{"formula": "amorphous LaGeNbTiOx (La:Ge:Nb:Ti = 45:23:20:12)", "xc": "r2SCAN", "remark": "a learned potential made the glass", "static dielectric constant ε0": 21.5}